Task: estimate the EAM (force field) result for Au4Ag in I4/m, #87.
Answer: lowest optical phonon frequency at Γ (imaginary shown as negative) 74.43 cm^-1